Simulation summary

crystal  system  theory  remark  result
V_Ge center in the near-interface region of SiO2-on-Si0.75Ge0.25(110) with Si0.75Ge0.25 strained in plane to Si  distance from interface 2 into Si0.75Ge0.25 = 4.6 Å, 4 bonds to Si  HISS  one site in one model; a metastable level in HSE06; the defect moves or rebonds away from this site; a nearby site is lower; a lower state of another sort isn't counted; the same calculation in HSE06 missed its lab check  thermodynamic charge transition level ε(+1/0) referenced to the Si0.75Ge0.25 valence band maximum 0.88 eV
vacant Si site near the interface between a pseudomorphic Si0.75Ge0.25 layer and its Si(001) substrate  3.4 angstroms inside the silicon from interface 1  TASK  one site in one model; a nearby site is lower; a lower state of another sort isn't counted; the same calculation in HSE06 missed its lab check  thermodynamic charge transition level ε(0/-1) referenced to the Si0.75Ge0.25 valence band maximum 0.36 eV
P at the Si site with added H near the interface of a HfO2/SiO2 bilayer on Si0.75Ge0.25(001) strained to match Si  7.3 Å below interface 1 on the Si0.75Ge0.25 side, top SiO2/Si0.75Ge0.25(001) interface  DFT-HSE06  one site in one model; the passivant doesn't stay bonded at the defect; its depth differs with its charge; this method missed its lab check  thermodynamic charge transition level ε(+2/0) referenced to the Si0.75Ge0.25 valence band maximum 0.09 eV